DFT results

According to GGA-PBE, Sr2ZrPbO6 (P4mm) (remark: doubtful) has a harmonic mean of the directional hole effective masses of 1.758 m_0. At the DFT-LDA level, LaFeO3 (lanthanum orthoferrite) (R-3c, no. 167) (spin-restricted) (remark: doubtful: it includes the strain energy of another functional's geometry) shows an E − EFM (reference started ferromagnetic) of 539.6 meV per Fe atom.